Simulation summary

B2EuF4O2 in C2, #5
functional: r²SCAN+U, with Eu²⁺ and U = 5 eV
energy position of the first unoccupied 4f state from r²SCAN+U: 12.6 eV
uppermost filled 4f level position calculated with r2SCAN + Hubbard U: 1.7 eV

EuH4N2 in I4_1/amd, #141
functional: r²SCAN+U, with Eu²⁺ and U = 5 eV
energy position of the first unoccupied 4f state from r²SCAN+U: 11.9 eV
uppermost filled 4f level position calculated with r2SCAN + Hubbard U: 1.5 eV

AlEu2O6Ta in Fm-3m, #225
functional: r²SCAN+U, with Eu²⁺ and U = 5 eV
energy position of the first unoccupied 4f state from r²SCAN+U: 12.5 eV
uppermost filled 4f level position calculated with r2SCAN + Hubbard U: 1.8 eV

EuNa2O7Ta2 in I4/mmm, #139
functional: r²SCAN+U, with Eu²⁺ and U = 5 eV
energy position of the first unoccupied 4f state from r²SCAN+U: 12.7 eV
uppermost filled 4f level position calculated with r2SCAN + Hubbard U: 1.9 eV

europium thiosilicate in P2_1, #4
functional: r²SCAN+U, with Eu²⁺ and U = 5 eV
energy position of the first unoccupied 4f state from r²SCAN+U: 10.7 eV
uppermost filled 4f level position calculated with r2SCAN + Hubbard U: 0.5 eV

EuF3Li in R-3c, #167
functional: r²SCAN+U, with Eu²⁺ and U = 5 eV
energy position of the first unoccupied 4f state from r²SCAN+U: 14.8 eV
uppermost filled 4f level position calculated with r2SCAN + Hubbard U: 3.9 eV

Cl3EuLi in R3c, #161
functional: r²SCAN+U, with Eu²⁺ and U = 5 eV
energy position of the first unoccupied 4f state from r²SCAN+U: 12.0 eV
uppermost filled 4f level position calculated with r2SCAN + Hubbard U: 1.7 eV

EuBe3Al2O7 in Cm
functional: r²SCAN+U, with Eu²⁺ and U = 5 eV
energy position of the first unoccupied 4f state from r²SCAN+U: 12.9 eV
uppermost filled 4f level position calculated with r2SCAN + Hubbard U: 2.2 eV

EuFI in Pnma, #62
functional: r²SCAN+U, with Eu²⁺ and U = 5 eV
energy position of the first unoccupied 4f state from r²SCAN+U: 11.6 eV
uppermost filled 4f level position calculated with r2SCAN + Hubbard U: 1.0 eV

cubic perovskite CsEuF3
functional: r²SCAN+U, with Eu²⁺ and U = 5 eV
energy position of the first unoccupied 4f state from r²SCAN+U: 15.3 eV
uppermost filled 4f level position calculated with r2SCAN + Hubbard U: 4.8 eV

K3Eu2TaO6 in C2/m
functional: r²SCAN+U, with Eu²⁺ and U = 5 eV
energy position of the first unoccupied 4f state from r²SCAN+U: 12.8 eV
uppermost filled 4f level position calculated with r2SCAN + Hubbard U: 2.3 eV

Eu(OH)Br in R3m
functional: r²SCAN+U, with Eu²⁺ and U = 5 eV
energy position of the first unoccupied 4f state from r²SCAN+U: 12.6 eV
uppermost filled 4f level position calculated with r2SCAN + Hubbard U: 2.2 eV

SrEu(CO3)2 in P3m1
functional: r²SCAN+U, with Eu²⁺ and U = 5 eV
energy position of the first unoccupied 4f state from r²SCAN+U: 12.7 eV
uppermost filled 4f level position calculated with r2SCAN + Hubbard U: 1.8 eV

BEuO5P in P3_121, #152
functional: r²SCAN+U, with Eu²⁺ and U = 5 eV
energy position of the first unoccupied 4f state from r²SCAN+U: 12.9 eV
uppermost filled 4f level position calculated with r2SCAN + Hubbard U: 2.2 eV

europium fluorochloride in P4/nmm, #129
functional: r²SCAN+U, with Eu²⁺ and U = 5 eV
energy position of the first unoccupied 4f state from r²SCAN+U: 13.3 eV
uppermost filled 4f level position calculated with r2SCAN + Hubbard U: 2.7 eV

europium orthosilicate in C222_1, #20
functional: r²SCAN+U, with Eu²⁺ and U = 5 eV
energy position of the first unoccupied 4f state from r²SCAN+U: 12.4 eV
uppermost filled 4f level position calculated with r2SCAN + Hubbard U: 2.4 eV